[LDA on r2SCAN+rVV10 geometries] Si impurity replacing Hf at the 180° DW on (010) in the polar o-phase (Pca2_1) of Hf0.5Zr0.5O2, with the tetragonal pattern kept and the polar layers in register, cations ordered in planes that alternate along c, at -2% biaxial strain across the polar axis, charge 0, defect at (0, 0, 0) of the non-polar parent's cell, one defect per 53 Å² of wall (remark: not checked against measurements; the wall slides freely from some places): domain-wall binding energy of the defect (positive = bound) = 0.664 eV
[HSE06 on r2SCAN geometries] amorphous In-Ga-Zn oxide (In:Ga:Zn = 5:1:6), O atom (bonded to 1 In and 3 Zn; 3.88 Å from the defect) at an O vacancy (charge +2; the missing O was bonded to 2 In and 2 Zn; nearest metals In at 2.2 Å, Zn at 2.2 Å, Zn at 2.2 Å, In at 2.3 Å and Zn at 3.6 Å) (remark: such values missed their lab check; a learned potential made the glass; includes a lasting rearrangement of the glass): ¹⁷O QCC (C_Q) = 1.47 MHz
[TASK] interstitial H near the interface of pseudomorphic Si on Si0.75Ge0.25(001), 1.3 Å into Si from interface 1, 2 Si bonds at q = +1, 1 Si bonds at q = -1 (remark: one site in one model; the same calculation in HSE06 missed its lab check): (+1/-1) charge transition level above the VBM of Si0.75Ge0.25 = 0.47 eV
[r2SCAN+rVV10] organosilicate glass (SiCOH) with 25% of its bridges as Si-CH2-Si (Si32C16O48H32 model), reaction Si-O + HF → Si-F + H-O of one molecule with one Si-O bond, attack on Si bonded to 3 O and 1 C, cleaving one 1.63 Å bond to O that bridges 2 Si at 138°, site chosen for low TS energy (remark: barely checked against measurements; the glass is a bond-switching model; probably about 0.2 eV too low, to judge by coupled cluster on molecules; the highest of 2 saddles): TS energy (relative to the isolated molecule and bare glass) = 0.38 eV, reaction barrier measured from the molecule's most stable state beside the bond = 0.87 eV